Calculated properties

| formula | case | functional | remark | result |
|---|---|---|---|---|
| reaction Sc(Me-amd)Cp2* → ScCp2* + Me-amd* on Sc/Si-terminated ScSi(010) (axes c < a < b) | Me-amd: N,N'-dimethylacetamidinate | rev-vdW-DF2 | - | transition-state Sc–N bond length for the bond being broken 2.65 Å; magnitude of the imaginary vibrational wavenumber at the saddle point, slab kept rigid 107 cm^-1; q_Bader(ads) at the TS -0.96 e; zero-point energy contribution to the forward activation barrier -0.01 eV |
| isolated B atom on pristine W2N(001) (tetragonal, prototype β-Mo2N) | - | rev-vdW-DF2 | the same calculation in r2SCAN+rVV10 missed its lab check on barriers; the adatom is metastable, as it's lower once it enters or rearranges the surface; it may sink or react before it hops; the surface is metastable, as it has a lower form | activation energy for adatom hopping along the easiest direction 2.287 eV |